DFT results

According to PBE+D3(BJ), SnReS3Se (P3m1) (-0.75% equibiaxial strain in (0001)) has a strain normal to the (0001) plane of 0.392 %.
According to PET-OMat-S (machine-learned potential), zinc-blende boron phosphide (F-43m) (ε_[111] = -4.5%, uniaxial) has an energy relative to the unstrained cell of 29.76 meV/atom and a uniaxial stress, positive in tension of -18.35 GPa.
At the PBEsol level, ordered In0.5Ga0.5As (Cm) shows a volume of 25 Å³ per atom.
At the LDA level, SnGeGaSb3Te8 (Pm) (ε_[010] = +2.4%, uniaxial) shows a volume of 29 Å³ per atom.
According to LDA, MoCoSi4 (R-3m) has a calculated band gap of 0.0 eV.
At the PET-OMat-S+D3(BJ) (machine-learned potential) level, Ga2S2Te (I41md) (+1.6% equibiaxial strain in (001)) shows a volume of 26 Å³ per atom.
At the PBE level, RuFeNiAl (F-43m) (ε_[111] = -0.8%, uniaxial) shows a lattice constant a of 5.873 Å, a density of 7.956 g/cm³, a mean distance to the nearest neighbour of 2.524 Å, a shortest distance from Al to its first shell of neighbours of 2.522 Å, a longest distance from Al to its first shell of neighbours of 2.550 Å and a mean transverse strain of 0.189 %.
At the PBEsol level, MgCuBi (F-43m) (on the lattice of MgNiBi) shows a mean distance to the nearest neighbour of 2.673 Å and a mean distance from the Cu site to its 8 nearest neighbours of 2.673 Å.